Relaxed structures from a DFT study of interstitial B at the 30° Shockley partial in Ge (Fd-3m)

They can include metastable forms and reference structures, such as a clean host or a free molecule. Learned potentials proposed many of the starting structures, and made any amorphous part.

The defect in the perfect supercell (BGe576, charge -1, net moment 1.9 μB), relaxed in r2SCAN:
577
Lattice="20.8635 -19.6703 0 20.8635 19.6703 0 0 0 16.0607" pbc="T T T"
Ge 20.854 -17.236 0
Ge 23.174 -16.405 0
Ge 16.229 -13.943 0
Ge 23.18 -13.944 0
Ge 18.546 -13.121 0
Ge 25.498 -13.118 0
Ge 11.595 -10.656 0
Ge 18.546 -10.663 0
Ge 25.5 -10.659 -0.001
Ge 13.912 -9.837 0
Ge 20.863 -9.841 0
Ge 27.817 -9.831 0
Ge 13.91 -7.379 0
Ge 20.855 -7.383 0
Ge 9.279 -6.554 0.001
Ge 16.226 -6.56 0
Ge 23.169 -6.56 0
Ge 30.09 -6.537 -0.001
Ge 36.99 -4.314 0.002
Ge 9.275 -4.096 0
Ge 16.225 -4.101 0
Ge 23.174 -4.102 0
Ge 30.114 -4.08 0
Ge 4.641 -3.272 0.001
Ge 11.591 -3.276 0.001
Ge 18.543 -3.284 0
Ge 25.489 -3.277 0
Ge 32.43 -3.258 0
Ge 39.385 -0.882 -0.001
Ge 4.643 -0.812 0
Ge 11.592 -0.818 0
Ge 18.546 -0.827 0
Ge 25.495 -0.819 -0.001
Ge 32.436 -0.805 -0.002
Ge 6.962 0.013 0
Ge 13.91 0.001 0
Ge 20.864 -0.007 0
Ge 27.811 0.006 0
Ge 34.765 -0.013 0
Ge 34.772 2.447 0
Ge 6.971 2.476 -0.001
Ge 13.914 2.459 0
Ge 20.869 2.451 0
Ge 27.816 2.463 0
Ge 9.292 3.309 0
Ge 16.237 3.265 0.001
Ge 23.184 3.276 0
Ge 30.131 3.29 0
Ge 37.089 3.268 0
Ge 16.245 5.718 -0.001
Ge 23.19 5.734 0
Ge 30.137 5.745 0
Ge 9.314 5.778 -0.001
Ge 18.562 6.542 0
Ge 11.636 6.64 0
Ge 25.505 6.558 0.001
Ge 32.457 6.556 0
Ge 18.574 8.999 0.001
Ge 25.511 9.016 0
Ge 11.717 9.13 0.001
Ge 14.143 9.804 -0.001
Ge 20.887 9.829 0
Ge 27.826 9.84 0
Ge 20.895 12.287 0
Ge 27.827 12.297 0
Ge 16.438 12.842 0.002
Ge 23.204 13.114 0.002
Ge 23.187 15.573 0
Ge 18.457 16.311 0
Ge 20.841 19.639 0.001
Ge 19.7 -16.405 2.006
Ge 19.704 -13.945 2.006
Ge 26.667 -13.93 2.005
Ge 15.07 -13.119 2.007
Ge 22.022 -13.122 2.007
Ge 15.071 -10.66 2.007
Ge 22.023 -10.663 2.007
Ge 28.993 -10.645 2
Ge 10.437 -9.834 2.008
Ge 17.387 -9.84 2.007
Ge 24.339 -9.839 2.007
Ge 10.436 -7.376 2.007
Ge 17.383 -7.382 2.007
Ge 24.324 -7.38 2.008
Ge 12.752 -6.557 2.008
Ge 19.699 -6.562 2.008
Ge 26.634 -6.554 2.011
Ge 5.799 -4.094 2.007
Ge 12.75 -4.098 2.007
Ge 19.7 -4.104 2.007
Ge 26.644 -4.096 2.009
Ge 8.116 -3.274 2.008
Ge 15.067 -3.279 2.007
Ge 22.016 -3.283 2.008
Ge 28.958 -3.268 2.013
Ge 35.903 -3.328 2
Ge 35.925 -0.859 1.998
Ge 1.159 -0.825 2.006
Ge 8.117 -0.816 2.007
Ge 15.069 -0.821 2.007
Ge 22.021 -0.825 2.008
Ge 28.967 -0.811 2.009
Ge 3.477 0 2.007
Ge 10.433 0.005 2.007
Ge 17.388 -0.008 2.009
Ge 24.337 0 2.008
Ge 31.282 0.017 2.01
Ge 38.24 -0.023 2.002
Ge 17.394 2.448 2.01
Ge 38.246 2.44 2.005
Ge 3.481 2.458 2.006
Ge 10.437 2.464 2.006
Ge 24.342 2.457 2.008
Ge 31.289 2.471 2.007
Ge 5.799 3.282 2.006
Ge 12.753 3.285 2.005
Ge 19.711 3.268 2.009
Ge 26.658 3.282 2.008
Ge 33.613 3.274 2.007
Ge 12.76 5.746 2.003
Ge 19.718 5.724 2.01
Ge 26.663 5.74 2.008
Ge 33.616 5.732 2.007
Ge 15.096 6.503 2.03
Ge 8.123 6.567 2.004
Ge 22.033 6.552 2.009
Ge 28.979 6.564 2.008
Ge 22.041 9.01 2.01
Ge 28.983 9.02 2.008
Ge 17.451 9.784 2.046
Ge 24.355 9.836 2.009
Ge 10.453 9.851 2
Ge 24.358 12.294 2.01
Ge 19.792 13.114 2.041
Ge 26.671 13.118 2.009
Ge 19.7 15.567 1.997
Ge 22.019 16.389 2.005
Ge 31.16 -7.371 2.052
Ge 33.533 -3.979 2.091
Ge 15.148 8.942 2.052
Ge 17.525 12.231 2.088
Ge 33.38 -6.405 2.195
Ge 20.864 -17.219 4.014
Ge 23.182 -16.396 4.014
Ge 16.229 -13.942 4.014
Ge 23.185 -13.938 4.014
Ge 18.546 -13.121 4.014
Ge 25.503 -13.114 4.013
Ge 11.597 -10.656 4.014
Ge 18.546 -10.662 4.014
Ge 25.504 -10.656 4.013
Ge 13.913 -9.838 4.015
Ge 20.863 -9.842 4.015
Ge 27.822 -9.83 4.013
Ge 13.91 -7.379 4.014
Ge 20.855 -7.384 4.015
Ge 27.76 -7.371 4.038
Ge 9.28 -6.554 4.016
Ge 16.224 -6.56 4.013
Ge 23.169 -6.561 4.017
Ge 9.275 -4.096 4.015
Ge 16.224 -4.101 4.014
Ge 23.173 -4.103 4.015
Ge 30.103 -4.077 4.033
Ge 37.086 -4.104 4.011
Ge 4.638 -3.276 4.015
Ge 11.592 -3.276 4.015
Ge 18.541 -3.284 4.015
Ge 25.487 -3.277 4.017
Ge 4.638 -0.818 4.014
Ge 11.592 -0.817 4.015
Ge 18.545 -0.827 4.016
Ge 25.494 -0.819 4.016
Ge 32.424 -0.753 4.046
Ge 39.406 -0.83 4.011
Ge 6.956 0.003 4.015
Ge 13.909 0.002 4.015
Ge 20.862 -0.006 4.015
Ge 27.809 0.007 4.017
Ge 34.769 -0.013 4.01
Ge 34.774 2.448 4.012
Ge 6.958 2.461 4.014
Ge 13.913 2.461 4.014
Ge 20.868 2.451 4.016
Ge 27.816 2.464 4.016
Ge 9.276 3.283 4.014
Ge 16.239 3.256 4.027
Ge 23.184 3.277 4.016
Ge 30.132 3.289 4.017
Ge 37.09 3.269 4.013
Ge 9.279 5.742 4.013
Ge 16.253 5.706 4.035
Ge 23.19 5.734 4.016
Ge 30.138 5.745 4.014
Ge 18.57 6.527 4.03
Ge 11.598 6.562 4.013
Ge 25.505 6.559 4.016
Ge 32.458 6.556 4.015
Ge 11.597 9.021 4.012
Ge 18.594 8.978 4.046
Ge 25.511 9.017 4.017
Ge 13.92 9.826 3.997
Ge 20.898 9.825 4.029
Ge 27.825 9.843 4.015
Ge 13.91 12.29 3.985
Ge 20.918 12.283 4.043
Ge 27.827 12.299 4.016
Ge 16.239 13.108 3.998
Ge 23.221 13.113 4.031
Ge 23.184 15.571 4.015
Ge 18.544 16.381 4.011
Ge 20.861 19.663 4.014
Ge 30.055 -6.538 4.061
Ge 32.394 -3.186 4.082
Ge 19.704 -16.399 6.022
Ge 19.706 -13.94 6.022
Ge 26.663 -13.933 6.022
Ge 15.071 -13.118 6.022
Ge 22.023 -13.119 6.022
Ge 15.071 -10.66 6.022
Ge 22.023 -10.662 6.022
Ge 28.98 -10.651 6.021
Ge 10.44 -9.834 6.022
Ge 17.387 -9.84 6.022
Ge 24.34 -9.838 6.022
Ge 10.441 -7.376 6.021
Ge 17.379 -7.382 6.02
Ge 24.312 -7.381 6.032
Ge 31.288 -7.37 6.02
Ge 12.755 -6.557 6.022
Ge 19.693 -6.564 6.02
Ge 26.619 -6.553 6.042
Ge 33.615 -6.555 6.006
Ge 5.799 -4.095 6.023
Ge 12.75 -4.098 6.022
Ge 19.698 -4.107 6.021
Ge 26.636 -4.094 6.03
Ge 33.602 -4.089 6.022
Ge 8.116 -3.275 6.023
Ge 15.067 -3.279 6.023
Ge 22.012 -3.284 6.021
Ge 28.949 -3.265 6.035
Ge 35.927 -3.286 6.022
Ge 1.159 -0.824 6.021
Ge 8.116 -0.817 6.022
Ge 15.068 -0.821 6.022
Ge 22.02 -0.827 6.021
Ge 28.963 -0.807 6.029
Ge 35.928 -0.827 6.021
Ge 3.477 -0.001 6.023
Ge 10.433 0.004 6.023
Ge 17.389 -0.013 6.028
Ge 24.334 0.001 6.021
Ge 31.272 0.042 6.047
Ge 38.248 -0.008 6.021
Ge 17.396 2.442 6.031
Ge 3.479 2.457 6.022
Ge 10.435 2.462 6.022
Ge 24.342 2.457 6.021
Ge 31.284 2.49 6.035
Ge 38.25 2.45 6.021
Ge 5.797 3.279 6.022
Ge 12.753 3.282 6.023
Ge 19.713 3.262 6.03
Ge 26.657 3.284 6.022
Ge 33.614 3.276 6.022
Ge 12.756 5.741 6.021
Ge 19.724 5.717 6.034
Ge 26.665 5.741 6.021
Ge 33.617 5.734 6.021
Ge 22.037 6.549 6.028
Ge 8.117 6.56 6.021
Ge 15.076 6.557 6.022
Ge 28.979 6.569 6.019
Ge 15.076 9.02 6.017
Ge 22.048 9.007 6.033
Ge 28.985 9.024 6.019
Ge 10.435 9.841 6.022
Ge 17.399 9.826 6.022
Ge 24.36 9.835 6.029
Ge 17.387 12.285 6.016
Ge 24.368 12.293 6.035
Ge 19.71 13.108 6.021
Ge 26.678 13.118 6.03
Ge 19.704 15.566 6.021
Ge 22.022 16.388 6.023
Ge 20.864 -17.217 8.03
Ge 23.182 -16.395 8.03
Ge 16.229 -13.94 8.03
Ge 23.184 -13.937 8.03
Ge 18.546 -13.12 8.03
Ge 25.502 -13.115 8.03
Ge 11.597 -10.656 8.03
Ge 18.546 -10.662 8.03
Ge 25.501 -10.656 8.03
Ge 13.914 -9.837 8.031
Ge 20.862 -9.842 8.031
Ge 27.818 -9.833 8.03
Ge 13.91 -7.379 8.03
Ge 20.841 -7.385 8.03
Ge 27.809 -7.375 8.029
Ge 9.289 -6.553 8.031
Ge 16.225 -6.56 8.03
Ge 23.148 -6.56 8.03
Ge 30.131 -6.551 8.03
Ge 9.276 -4.095 8.03
Ge 16.224 -4.102 8.03
Ge 23.163 -4.102 8.03
Ge 30.125 -4.092 8.03
Ge 37.087 -4.106 8.031
Ge 4.638 -3.277 8.031
Ge 11.593 -3.275 8.031
Ge 18.543 -3.29 8.031
Ge 25.475 -3.272 8.03
Ge 32.445 -3.276 8.03
Ge 4.637 -0.819 8.03
Ge 11.593 -0.817 8.03
Ge 18.549 -0.836 8.03
Ge 25.487 -0.815 8.03
Ge 32.447 -0.812 8.029
Ge 39.407 -0.827 8.03
Ge 6.955 0.002 8.031
Ge 13.91 0.001 8.031
Ge 20.864 -0.013 8.031
Ge 27.801 0.014 8.03
Ge 34.769 -0.004 8.03
Ge 20.874 2.441 8.031
Ge 6.957 2.46 8.03
Ge 13.913 2.46 8.03
Ge 27.813 2.47 8.03
Ge 34.772 2.455 8.03
Ge 9.275 3.282 8.031
Ge 16.232 3.276 8.031
Ge 23.187 3.272 8.031
Ge 30.122 3.315 8.031
Ge 37.091 3.272 8.03
Ge 9.277 5.741 8.03
Ge 16.234 5.736 8.03
Ge 23.197 5.729 8.03
Ge 30.133 5.762 8.03
Ge 18.555 6.55 8.031
Ge 11.596 6.562 8.03
Ge 25.511 6.557 8.031
Ge 32.459 6.557 8.031
Ge 11.597 9.021 8.03
Ge 18.556 9.009 8.031
Ge 25.521 9.014 8.031
Ge 13.916 9.841 8.03
Ge 20.875 9.831 8.031
Ge 27.833 9.841 8.031
Ge 13.903 12.302 8.028
Ge 20.868 12.29 8.03
Ge 27.84 12.297 8.031
Ge 16.229 13.105 8.031
Ge 23.188 13.113 8.031
Ge 23.184 15.57 8.03
Ge 18.543 16.385 8.031
Ge 20.862 19.665 8.031
Ge 19.704 -16.398 10.039
Ge 19.706 -13.94 10.038
Ge 26.663 -13.933 10.038
Ge 15.071 -13.118 10.039
Ge 22.023 -13.119 10.039
Ge 15.071 -10.66 10.038
Ge 22.023 -10.662 10.038
Ge 28.98 -10.651 10.038
Ge 10.44 -9.834 10.04
Ge 17.387 -9.841 10.039
Ge 24.34 -9.838 10.038
Ge 10.441 -7.376 10.04
Ge 17.38 -7.382 10.039
Ge 24.312 -7.381 10.027
Ge 31.287 -7.371 10.039
Ge 12.755 -6.557 10.04
Ge 19.693 -6.564 10.041
Ge 26.619 -6.553 10.017
Ge 33.613 -6.554 10.05
Ge 5.799 -4.095 10.038
Ge 12.75 -4.098 10.039
Ge 19.698 -4.107 10.04
Ge 26.636 -4.094 10.029
Ge 33.602 -4.089 10.037
Ge 8.116 -3.275 10.039
Ge 15.067 -3.279 10.039
Ge 22.012 -3.284 10.04
Ge 28.949 -3.265 10.025
Ge 35.926 -3.285 10.04
Ge 1.158 -0.824 10.039
Ge 8.116 -0.817 10.038
Ge 15.068 -0.821 10.038
Ge 22.02 -0.827 10.04
Ge 28.963 -0.807 10.031
Ge 35.928 -0.826 10.039
Ge 3.476 -0.001 10.039
Ge 10.433 0.004 10.039
Ge 17.389 -0.013 10.034
Ge 24.334 0.001 10.04
Ge 31.272 0.042 10.013
Ge 38.248 -0.008 10.04
Ge 17.395 2.442 10.03
Ge 3.479 2.457 10.038
Ge 10.435 2.462 10.038
Ge 24.342 2.457 10.04
Ge 31.285 2.49 10.025
Ge 38.25 2.45 10.039
Ge 5.797 3.279 10.039
Ge 12.753 3.282 10.039
Ge 19.713 3.263 10.033
Ge 26.657 3.284 10.04
Ge 33.614 3.275 10.04
Ge 12.756 5.74 10.038
Ge 19.723 5.718 10.027
Ge 26.665 5.741 10.04
Ge 33.617 5.734 10.039
Ge 22.037 6.549 10.033
Ge 8.117 6.56 10.039
Ge 15.076 6.557 10.038
Ge 28.979 6.569 10.042
Ge 15.076 9.019 10.041
Ge 22.047 9.007 10.028
Ge 28.985 9.024 10.041
Ge 10.435 9.841 10.039
Ge 17.399 9.826 10.04
Ge 24.36 9.835 10.033
Ge 17.387 12.285 10.044
Ge 24.367 12.293 10.026
Ge 19.71 13.108 10.039
Ge 26.678 13.118 10.032
Ge 19.704 15.566 10.039
Ge 22.022 16.388 10.039
Ge 20.863 -17.219 12.046
Ge 23.182 -16.396 12.047
Ge 16.229 -13.942 12.046
Ge 23.185 -13.938 12.046
Ge 18.546 -13.121 12.047
Ge 25.503 -13.115 12.047
Ge 11.597 -10.657 12.046
Ge 18.546 -10.662 12.046
Ge 25.504 -10.657 12.047
Ge 13.913 -9.838 12.047
Ge 20.863 -9.842 12.046
Ge 27.822 -9.83 12.048
Ge 13.91 -7.379 12.047
Ge 20.855 -7.384 12.045
Ge 27.759 -7.372 12.02
Ge 9.28 -6.554 12.046
Ge 16.225 -6.56 12.047
Ge 23.169 -6.561 12.043
Ge 30.054 -6.538 12
Ge 9.275 -4.095 12.046
Ge 16.224 -4.101 12.046
Ge 23.173 -4.103 12.045
Ge 30.104 -4.077 12.028
Ge 37.085 -4.104 12.05
Ge 4.637 -3.276 12.046
Ge 11.592 -3.276 12.046
Ge 18.541 -3.284 12.047
Ge 25.487 -3.277 12.043
Ge 32.395 -3.187 11.98
Ge 4.638 -0.819 12.046
Ge 11.592 -0.817 12.046
Ge 18.546 -0.827 12.045
Ge 25.494 -0.819 12.044
Ge 32.425 -0.753 12.013
Ge 39.405 -0.831 12.049
Ge 6.956 0.003 12.046
Ge 13.91 0.002 12.046
Ge 20.862 -0.006 12.046
Ge 27.809 0.007 12.043
Ge 34.774 2.448 12.049
Ge 6.958 2.461 12.046
Ge 13.913 2.461 12.046
Ge 20.868 2.451 12.045
Ge 27.817 2.464 12.045
Ge 9.276 3.283 12.047
Ge 16.239 3.256 12.035
Ge 23.184 3.277 12.046
Ge 30.133 3.289 12.044
Ge 37.091 3.269 12.048
Ge 9.279 5.742 12.047
Ge 16.253 5.706 12.023
Ge 23.19 5.734 12.044
Ge 30.138 5.744 12.046
Ge 18.569 6.528 12.032
Ge 11.598 6.561 12.048
Ge 25.506 6.559 12.046
Ge 32.458 6.556 12.047
Ge 11.597 9.021 12.047
Ge 18.592 8.98 12.018
Ge 25.511 9.017 12.045
Ge 20.897 9.825 12.033
Ge 27.826 9.843 12.047
Ge 20.917 12.283 12.017
Ge 27.827 12.299 12.045
Ge 23.22 13.113 12.031
Ge 23.183 15.571 12.047
Ge 20.86 19.663 12.048
Ge 34.769 -0.013 12.051
Ge 13.92 9.825 12.062
Ge 13.909 12.29 12.068
Ge 16.238 13.108 12.063
Ge 18.544 16.381 12.05
Ge 33.379 -6.408 13.858
Ge 31.159 -7.373 14.006
Ge 26.634 -6.554 14.048
Ge 33.535 -3.981 13.97
Ge 28.958 -3.268 14.048
Ge 31.281 0.018 14.05
Ge 15.096 6.502 14.03
Ge 15.145 8.942 14.007
Ge 17.448 9.787 14.019
Ge 17.522 12.235 13.975
Ge 19.792 13.114 14.021
Ge 19.7 -16.405 14.055
Ge 19.704 -13.945 14.054
Ge 26.667 -13.93 14.055
Ge 15.07 -13.119 14.054
Ge 22.021 -13.121 14.054
Ge 15.071 -10.66 14.054
Ge 22.022 -10.663 14.053
Ge 28.993 -10.646 14.059
Ge 10.437 -9.834 14.054
Ge 17.388 -9.84 14.054
Ge 24.339 -9.839 14.053
Ge 10.436 -7.376 14.053
Ge 17.384 -7.382 14.053
Ge 24.323 -7.381 14.051
Ge 12.752 -6.557 14.054
Ge 19.699 -6.562 14.053
Ge 5.799 -4.094 14.053
Ge 12.75 -4.098 14.054
Ge 19.7 -4.104 14.053
Ge 26.644 -4.096 14.051
Ge 8.116 -3.274 14.054
Ge 15.067 -3.279 14.054
Ge 22.016 -3.283 14.053
Ge 35.904 -3.33 14.064
Ge 35.925 -0.859 14.062
Ge 1.159 -0.825 14.055
Ge 8.117 -0.816 14.053
Ge 15.069 -0.821 14.053
Ge 22.021 -0.825 14.053
Ge 28.967 -0.811 14.05
Ge 3.477 0 14.055
Ge 10.433 0.005 14.055
Ge 17.388 -0.008 14.053
Ge 24.337 -0.001 14.053
Ge 38.239 -0.023 14.059
Ge 17.393 2.449 14.052
Ge 38.246 2.439 14.055
Ge 3.48 2.458 14.054
Ge 10.437 2.464 14.054
Ge 24.342 2.457 14.053
Ge 31.29 2.471 14.053
Ge 5.799 3.282 14.055
Ge 12.753 3.285 14.057
Ge 19.711 3.269 14.053
Ge 26.658 3.282 14.053
Ge 33.613 3.274 14.055
Ge 12.76 5.745 14.056
Ge 19.718 5.725 14.051
Ge 26.663 5.739 14.053
Ge 33.617 5.733 14.054
Ge 8.123 6.566 14.056
Ge 22.033 6.552 14.053
Ge 28.979 6.563 14.053
Ge 22.041 9.01 14.05
Ge 28.983 9.02 14.053
Ge 10.453 9.849 14.062
Ge 24.355 9.836 14.053
Ge 24.358 12.294 14.052
Ge 26.67 13.118 14.054
Ge 19.7 15.567 14.063
Ge 22.019 16.389 14.057
Ge 27.785 -7.373 16.059
Ge 34.295 -6.528 16.057
B 14.764 11.715 16.055
